B11 TiAg in P4/nmm, (110) surface, 6.1 Å film by PET-OMat-S (machine-learned potential) → surface energy per unit area 1.5 J m⁻²
HfSiC2(11-20) in R3m, rhombohedral, 8.3 Å film by PET-MAD-S 1.6 (machine-learned potential) → surface energy per unit area 1.6 J m⁻²
InN in F-43m, (110) surface, 14.1 Å film by DFT (r2SCAN) → surface energy per unit area 1.5 J m⁻²
wurtzite ZnS(11-20), 5.8 Å film by PBE+D3(BJ) (remark: doubtful: it includes the strain energy of another functional's geometry) → surface energy per unit area 0.7 J m⁻²
CoNiGeSi(110) in Pmm2, orthorhombic, 9.0 Å film by DFT-PBEsol (remark: doubtful: it includes the strain energy of another functional's geometry) → surface energy per unit area 1.3 J m⁻²
TiGeSb in P4/nmm, (100) surface, 5.5 Å film by DFT-PBE (remark: doubtful: it includes the strain energy of another functional's geometry) → surface energy per unit area 1.3 J m⁻²
CoNi2Al3 in P-3m1, (10-10) surface, 17.5 Å film by rev-vdW-DF2 (remark: doubtful: it includes the strain energy of another functional's geometry) → surface energy per unit area 2.2 J m⁻²
3C-GaP(110), 11.5 Å film by DFT-PBEsol → surface energy per unit area 0.9 J m⁻² [measured: surface energy 1.9 J/m² (zinc-blende, (110) face)]
hexagonal LiO in P63/mmc, (11-20) surface, 6.3 Å film by PW91 (remark: doubtful: it includes the strain energy of another functional's geometry) → surface energy per unit area 1.0 J m⁻²
InGaN2 in P3m1, (11-20) surface, 6.7 Å film by DFT-PBEsol → surface energy per unit area 1.4 J m⁻²
Ga3NAs2(100) in Imm2, orthorhombic, 5.6 Å film by MACE-MPA-0 (machine-learned potential) → surface energy per unit area 0.5 J m⁻²
CdZn4S4Te(010) in R3m, rhombohedral, 6.0 Å film by DFT-PBEsol (remark: doubtful: it includes the strain energy of another functional's geometry) → surface energy per unit area 0.4 J m⁻²